Simulation summary

A neutral Ru vacancy (next to 6 Hf and 2 Zr) in Hf3ZrRu4 (space group Pmmm) (32-atom cell, from the pure elements) was studied in PET-OMat-S (machine-learned potential), where its formation enthalpy equals 2.47 eV.